Calculated properties

r²SCAN run on BaMo2O6 (P212121) finished: net magnetic moment μ = 0.0 μ_B/atom